First-principles data

According to DFT-r2SCAN, Rh<sub>7</sub>Y<sub>3</sub>P<sub>4</sub> [#12] has a free-carrier plasma frequency of 2.75 eV, an RMS Fermi velocity of 2.72 ×10⁵ m/s, a ρλ of 19.2 ×10⁻¹⁶ Ω m², a plasma frequency along the direction where it is lowest of 2.48 eV, a max. plasma freq. of 3.09 eV and a ρλ along the most favorable axis of 15.7 ×10⁻¹⁶ Ω m².

At the DFT-r2SCAN level, InTa<sub>3</sub>B<sub>2</sub> [#194] shows a free-carrier plasma frequency of 3.12 eV, an RMS Fermi velocity of 4.14 ×10⁵ m/s, a ρλ of 25.2 ×10⁻¹⁶ Ω m², a plasma frequency along the direction where it is lowest of 3.05 eV, a max. plasma freq. of 3.16 eV and a ρλ along the most favorable axis of 24.6 ×10⁻¹⁶ Ω m².

At the DFT-r2SCAN level, Sc2Mg3Cu2 [Cmmm] shows a free-carrier plasma frequency of 3.79 eV, an RMS Fermi velocity of 4.11 ×10⁵ m/s, a ρλ of 16.0 ×10⁻¹⁶ Ω m², a plasma frequency along the direction where it is lowest of 2.85 eV, a max. plasma freq. of 4.35 eV and a ρλ along the most favorable axis of 13.0 ×10⁻¹⁶ Ω m².

At the DFT-r2SCAN level, Y2Ir2Zn15 [R-3m] shows a free-carrier plasma frequency of 3.28 eV, an RMS Fermi velocity of 4.64 ×10⁵ m/s, a ρλ of 22.9 ×10⁻¹⁶ Ω m², a plasma frequency along the direction where it is lowest of 3.12 eV, a max. plasma freq. of 3.57 eV and a ρλ along the most favorable axis of 20.3 ×10⁻¹⁶ Ω m².

According to DFT-r2SCAN, Sn<sub>2</sub>AgPtLa [#129] has a free-carrier plasma frequency of 4.68 eV, an RMS Fermi velocity of 7.68 ×10⁵ m/s, a ρλ of 17.7 ×10⁻¹⁶ Ω m², a plasma frequency along the direction where it is lowest of 3.58 eV, a max. plasma freq. of 5.14 eV and a ρλ along the most favorable axis of 14.7 ×10⁻¹⁶ Ω m².

According to DFT-r2SCAN, AlMg<sub>2</sub>La<sub>3</sub> [#164] has a free-carrier plasma frequency of 3.00 eV, an RMS Fermi velocity of 3.27 ×10⁵ m/s, a ρλ of 19.2 ×10⁻¹⁶ Ω m², a plasma frequency along the direction where it is lowest of 2.95 eV, a max. plasma freq. of 3.03 eV and a ρλ along the most favorable axis of 18.7 ×10⁻¹⁶ Ω m².

According to DFT-r2SCAN, Y2Ir4ZnGa3 [P-4m2] has a free-carrier plasma frequency of 3.75 eV, an RMS Fermi velocity of 4.91 ×10⁵ m/s, a ρλ of 17.7 ×10⁻¹⁶ Ω m², a plasma frequency along the direction where it is lowest of 3.01 eV, a max. plasma freq. of 4.06 eV and a ρλ along the most favorable axis of 15.2 ×10⁻¹⁶ Ω m².

According to r2SCAN+U, FrCuNiF6 [Imma] has a free-carrier plasma frequency of 0.35 eV, an RMS Fermi velocity of 1.04 ×10⁵ m/s, a ρλ of 464 ×10⁻¹⁶ Ω m², a plasma frequency along the direction where it is lowest of 0.22 eV, a max. plasma freq. of 0.41 eV and a ρλ along the most favorable axis of 334 ×10⁻¹⁶ Ω m².